Calculated properties

MgAl2O4 spinel [Fd-3m], Ru on Al's site by G0W0 from r2SCAN + r2SCAN relaxation energies (remark: less sure for a partly filled d or f shell; the host's gap may be too narrow; not converged with the cell's size; not checked against measurements) -> acceptor level (0/−) above E$_v$ 5.43 eV
sapphire (Al$_2$O$_3$), As substituting for Al, net spin 0 μB at charge -2 and 1 μB at charge -3 by HISS (remark: one charge is never the lowest (negative U); this method missed its lab check) -> triple acceptor level (2−/3−) above E$_v$ 8.34 eV, triple acceptor level (2−/3−) below E$_c$ 1.11 eV
HfZrO4 [P21], Pb on Zr's site, an ordered alloy by DD-RSH-CAM (remark: spin-orbit coupling matters here, and is left out) -> transition level (0/2−) above E$_v$ 3.72 eV, transition level (0/2−) below E$_c$ 3.00 eV
K adatom on free-standing monolayer GaSe by rev-vdW-DF2 (remark: a shallow level, mostly set by the cell's size; depends on the cell's size; its spin or shape changed in this method; such values missed their lab check) -> donor level (+/0) above E$_v$ 1.50 eV, donor level (+/0) below E$_c$ 0.36 eV, vacuum-referenced (+1/0) charge transition level -4.52 eV
rhombohedral LaAlO$_3$ [R$\bar{3}$c], Rh substituting for La by r2SCAN with HSE06 band edges (remark: less sure for a partly filled d or f shell; r2SCAN misplaces the host's 4f levels; a charge may not be stable; the host's gap may be too narrow) -> triple acceptor level (2−/3−) above E$_v$ 5.13 eV, triple acceptor level (2−/3−) below E$_c$ 0.19 eV
quartz (SiO$_2$) [P3$_2$21], C–Li complex (C$_{\mathrm{O}}$–Li$_{\mathrm{i}}$), net spin 1 μB at charge 0 and 0 μB at charge -1 by DFT-r2SCAN (remark: this method missed its lab check) -> acceptor level (0/−) above E$_v$ 3.52 eV, acceptor level (0/−) below E$_c$ 3.09 eV
rhombohedral Sb$_2$Te$_3$ [R$\bar{3}$m], Nb substituting for Sb by r2SCAN+rVV10 with HSE06 band edges (remark: an unsure finite-size correction; spin-orbit coupling matters here, and is left out; less sure for a partly filled d or f shell; a charge may not be stable; this method missed its lab check) -> double donor level (2+/+) above E$_v$ 0.11 eV, double donor level (2+/+) below E$_c$ 0.32 eV, donor level (+/0) above E$_v$ 0.17 eV, donor level (+/0) below E$_c$ 0.27 eV
alpha-Ga$_2$O$_3$, Pt interstitial defect by r2SCAN with HSE06 band edges (remark: a lower state may be missing; spin-orbit coupling matters here, and is left out; less sure for a partly filled d or f shell; an unsure finite-size correction; a charge may not be stable; the host's gap may be too narrow) -> triple donor level (3+/2+) above E$_v$ 2.67 eV, triple donor level (3+/2+) below E$_c$ 1.97 eV
inverse spinel Zn$_2$SnO$_4$ [P4$_1$22], C interstitial defect by r2SCAN with HSE06 band edges (remark: a lower state may be missing; an unsure finite-size correction; the host's gap may be too narrow) -> transition level (4+/2+) above E$_v$ 1.96 eV, transition level (4+/2+) below E$_c$ 1.31 eV
tetragonal perovskite PbTiO$_3$, Rh substituting for Ti by G0W0 from r2SCAN + r2SCAN relaxation energies (remark: less sure for a partly filled d or f shell; the host's gap is unsure; not converged with the cell's size; not checked against measurements) -> acceptor level (0/−) above E$_v$ 1.10 eV
cubic Sc$_2$O$_3$, Si interstitial defect by G0W0 from r2SCAN + r2SCAN relaxation energies (remark: a lower state may be missing; a charge may not be stable; the host's gap may be too narrow; not converged with the cell's size; not checked against measurements) -> donor level (+/0) above E$_v$ 4.79 eV
BiSbTe3 [P2/m], interstitial Ni, an ordered alloy by DFT-HSE06 (remark: an unsure finite-size correction; a lower state may be missing; spin-orbit coupling matters here, and is left out; less sure for a partly filled d or f shell; a charge may not be stable; this method missed its lab check) -> double donor level (2+/+) above E$_v$ 0.27 eV, double donor level (2+/+) below E$_c$ 0.37 eV, donor level (+/0) above E$_v$ 0.48 eV, donor level (+/0) below E$_c$ 0.16 eV
Ge$_4$Se$_3$S [P$\bar{1}$], H substituting for S, an ordered alloy by DFT-HSE06 (remark: this method missed its lab check) -> transition level (+/−) above E$_v$ 0.82 eV, transition level (+/−) below E$_c$ 0.65 eV
interstitial metal atom, Sc, in organosilicate low-k dielectric (SiCOH) with [CH3]/[Si] = 2/3, mean over cells' lowest sites by DD-PBE0 on r2SCAN geometries (remark: not checked against measurements; the glass is a bond-switching model) -> double donor level (2+/+) above E$_v$ 4.88 eV, donor level (+/0) above E$_v$ 6.91 eV
Co atom dissolved interstitially in amorphous SnO$_2$, mean over cells' lowest sites by DD-PBE0 on r2SCAN geometries (remark: not checked against measurements; a learned potential made the glass) -> triple donor level (3+/2+) above E$_v$ 1.24 eV
wurtzite AlN [P6$_3$mc], Ti substituting for Al, net spin 0 μB at charge +1 and 1 μB at charge 0 by DD-r2SCAN -> donor level (+/0) above E$_v$ 3.92 eV, donor level (+/0) below E$_c$ 2.72 eV
cubic SrTiO$_3$, Ag interstitial defect by DD-RSH-CAM (remark: a lower state may be missing; less sure for a partly filled d or f shell; this method missed its lab check) -> triple donor level (3+/2+) above E$_v$ 1.46 eV, triple donor level (3+/2+) below E$_c$ 2.81 eV, double donor level (2+/+) above E$_v$ 2.11 eV, double donor level (2+/+) below E$_c$ 2.16 eV
4H-SiC, Al–O complex (Al$_{\mathrm{Si}}$–O$_{\mathrm{C}}$), in its lowest form at each charge by DFT-HSE06 (remark: not checked against measurements) -> acceptor level (0/−) above E$_v$ 2.88 eV, rate of change with pressure of E$_T$ − E$_V$ for the (0/-1) level 8 meV/GPa, d(E$_C$ − E$_T$)/dp, 0/-1 level -6 meV/GPa
rhombohedral MoS$_2$, Gd substituting for Mo by DD-RSH-CAM (remark: the carriers may be the host's own; this method missed its lab check; 4f levels left out) -> double acceptor level (−/2−) above E$_v$ 0.64 eV, double acceptor level (−/2−) below E$_c$ 0.68 eV
zinc-blende InP [F-43m], interstitial N by DD-RSH-CAM (remark: a lower state may be missing; a charge may not be stable; this method missed its lab check) -> double donor level (2+/+) above E$_v$ 0.21 eV, double donor level (2+/+) below E$_c$ 1.24 eV
polar orthorhombic HfO$_2$ [Pca2$_1$], Ta–Y complex (Ta$_{\mathrm{Hf}}$–Y$_{\mathrm{Hf}}$), in its lowest form at each charge by DFT-HSE06 (remark: not checked against measurements) -> donor level (+/0) above E$_v$ 0.45 eV, rate of change with pressure of E$_T$ − E$_V$ for the (+1/0) level -4 meV/GPa, d(E$_C$ − E$_T$)/dp, +1/0 level 12 meV/GPa
interstitial oxygen in low-density amorphous InGaZnO$_4$ (5.24 g/cm³), at a site where it rests at charge 0 as a peroxide ion, with O bonded to Ga at 1.89 Å, Zn at 2.11 Å, and O bonded to Ga at 1.93 Å, Zn at 2.18 Å by DFT-r2SCAN (remark: a learned potential made the glass; not checked against measurements, and a related check on crystals missed; one site in one model; includes a lasting rearrangement of the glass) -> transition level (0/2−) above E$_v$ 0.34 eV
Ni atom dissolved interstitially in amorphous Al$_3$O$_3$N, mean over cells' lowest sites by DD-PBE0 on r2SCAN geometries (remark: not checked against measurements; a learned potential made the glass) -> triple donor level (3+/2+) above E$_v$ 1.20 eV, double donor level (2+/+) above E$_v$ 2.81 eV, donor level (+/0) above E$_v$ 4.12 eV, acceptor level (0/−) above E$_v$ 4.89 eV
cristobalite-like GeSe$_2$ [I$\bar{4}$2d], Ta interstitial defect by DFT-HSE06 (remark: a lower state may be missing; spin-orbit coupling matters here, and is left out; less sure for a partly filled d or f shell; a charge may not be stable; the host's gap may be too narrow; this method missed its lab check) -> triple donor level (3+/2+) above E$_v$ 0.29 eV, triple donor level (3+/2+) below E$_c$ 2.16 eV, double donor level (2+/+) above E$_v$ 1.11 eV, double donor level (2+/+) below E$_c$ 1.34 eV, donor level (+/0) above E$_v$ 1.32 eV, donor level (+/0) below E$_c$ 1.13 eV